DFT results

| Crystal | Symmetry | expt. | Method | Remark | Result |
|---|---|---|---|---|---|
| iron indium fluoride FeInF6 | P-31c | - | DFT-HSE06 | - | calculated lowest direct bandgap 5.39 eV |
| CrSbPoO6 | P-31c | - | r2SCAN+U | - | calculated lowest direct bandgap 2.48 eV; calculated electronic band gap Eg with SOC included 1.94 eV |
| CdI2-type titanium dichloride | P-3m1 | - | DFT-HSE06 | - | calculated lowest direct bandgap 2.84 eV |
| lithium thallium neptunium sulfide LiTlNpS3 | Cmcm | - | DFT-HSE06 | - | calculated lowest direct bandgap 2.08 eV |
| FrICl2 | R-3m | - | DFT-HSE06 | - | calculated lowest direct bandgap 3.62 eV; calculated electronic band gap Eg with SOC included 3.17 eV; calculated direct band gap with SOC 3.42 eV |
| Rb2NaBO3 | C2 | - | DFT-HSE06 | - | calculated lowest direct bandgap 4.47 eV; calculated electronic band gap Eg with SOC included 4.39 eV |
| praseodymium promethium indium telluride PrPm2In3Te6 | C2/m | - | DFT-HSE06 | 4f levels left out | calculated lowest direct bandgap 1.14 eV |
| C4H14N2O10S2V | P-1 | - | DFT-HSE06 | - | calculated lowest direct bandgap 4.40 eV |
| ytterbium plutonium oxide YbPuO4 | R-3m | - | DFT-HSE06 | - | calculated lowest direct bandgap 2.96 eV |
| rubidium sodium copper phosphide Rb3Na2CuP2 | P6_3/mmc | - | DFT-HSE06 | - | calculated lowest direct bandgap 1.07 eV; calculated electronic band gap Eg with SOC included 1.04 eV |
| C9H21O4P | P6_3 | - | DFT-HSE06 | - | calculated lowest direct bandgap 7.32 eV; calculated electronic band gap Eg with SOC included 7.17 eV |
| SrFeCr2O8 | C2/m | - | DFT-HSE06 | - | calculated lowest direct bandgap 1.45 eV |
| actinium tungsten oxide AcWO4 | C2/c | - | DFT-HSE06 | - | calculated lowest direct bandgap 1.55 eV |
| K2CaSnS4 | I-42m | - | DFT-HSE06 | - | calculated lowest direct bandgap 3.63 eV; calculated electronic band gap Eg with SOC included 3.59 eV; calculated direct band gap with SOC 3.59 eV |
| terbium dysprosium yttrium nitride Tb2DyYN4 | P2/m | - | DFT-HSE06 | 4f levels left out | calculated lowest direct bandgap 0.88 eV |
| ordered ZrBr0.5Cl2.5 | Amm2 | - | DFT-HSE06 | - | calculated lowest direct bandgap 1.18 eV; calculated electronic band gap Eg with SOC included 1.10 eV |
| sodium bismuth chromium selenide Na3Bi2CrSe6 | C2/m | - | DFT-HSE06 | - | calculated lowest direct bandgap 1.50 eV; calculated electronic band gap Eg with SOC included 1.35 eV |
| TaPtAl intermetallic | F-43m | - | DFT-r2SCAN | - | calculated lowest direct bandgap 0.82 eV; calculated electronic band gap Eg with SOC included 0.71 eV |
| Y4N2S3 | C2/c | - | DFT-HSE06 | - | calculated lowest direct bandgap 2.57 eV; calculated electronic band gap Eg with SOC included 2.57 eV |
| ordered Cs2AgSb0.5P0.5 | Amm2 | - | DFT-HSE06 | - | calculated lowest direct bandgap 1.70 eV; calculated electronic band gap Eg with SOC included 1.65 eV; calculated direct band gap with SOC 1.68 eV |
| barium magnesium selenide Ba2MgSe3 | Pnma | - | DFT-HSE06 | - | calculated lowest direct bandgap 2.85 eV; calculated electronic band gap Eg with SOC included 2.73 eV; calculated direct band gap with SOC 2.73 eV |
| BaPb(BO3)2 | R-3 | - | DFT-HSE06 | - | calculated lowest direct bandgap 4.08 eV; calculated electronic band gap Eg with SOC included 3.56 eV; calculated direct band gap with SOC 4.11 eV |
| rubidium sodium hafnium chloride RbNaHfCl6 | P-31c | - | DFT-HSE06 | - | calculated lowest direct bandgap 5.84 eV; calculated electronic band gap Eg with SOC included 5.75 eV; calculated direct band gap with SOC 5.75 eV |
| barium actinium zinc oxide BaAc2ZnO5 | I4/mcm | - | DFT-HSE06 | - | calculated lowest direct bandgap 5.00 eV; calculated electronic band gap Eg with SOC included 4.81 eV; calculated direct band gap with SOC 4.86 eV |
| KLaGeS4 | P2_1 | band gap 3.4 eV (monoclinic) | DFT-HSE06 | - | calculated lowest direct bandgap 3.50 eV; calculated electronic band gap Eg with SOC included 3.33 eV |
| Rb2SiF6 | Fm-3m | - | DFT-HSE06 | - | calculated lowest direct bandgap 9.58 eV; calculated electronic band gap Eg with SOC included 9.57 eV |
| calcium cadmium tin fluoride CaCdSnF6 | P312 | - | DFT-HSE06 | - | calculated lowest direct bandgap 4.54 eV; calculated electronic band gap Eg with SOC included 4.37 eV; calculated direct band gap with SOC 4.52 eV |
| RbSnI2Br | P2_1/m | - | DFT-HSE06 | - | calculated lowest direct bandgap 3.18 eV; calculated electronic band gap Eg with SOC included 3.02 eV; calculated direct band gap with SOC 3.07 eV |
| cesium lead sulfide Cs2Pb2S3 | P2_1/c | - | DFT-HSE06 | - | calculated lowest direct bandgap 2.23 eV; calculated electronic band gap Eg with SOC included 1.34 eV; calculated direct band gap with SOC 2.00 eV |
| MnPO4 (manganic phosphate) | C2/c | - | DFT-HSE06 | - | calculated lowest direct bandgap 3.31 eV |
| Pb3(B3O7)(NO3) | Pnma | - | DFT-HSE06 | - | calculated lowest direct bandgap 4.51 eV; calculated electronic band gap Eg with SOC included 4.30 eV; calculated direct band gap with SOC 4.30 eV |
| zinc platinum iridium oxide ZnPtIrO6 | P-31c | - | DFT-HSE06 | - | calculated lowest direct bandgap 1.19 eV |